When As on Si's site near the interface of SiO2 on the polar faces of 4H-SiC (2.5 Å into the amorphous SiO2 from interface 2, the C face, (000-1), of 4H-SiC against SiO2, at a site bonded to 1 C + 3 O) is calculated with TASK (remark: one site in one model; its depth differs with its charge; the same calculation in HSE06 missed its lab check), the Et − Ev (+1/0), 4H-SiC is 1.22 eV.